| compound | symmetry | theory | compression modulus [GPa] |
|---|---|---|---|
| CrIrTe | Cmcm, #63 | rVV10 | 56 |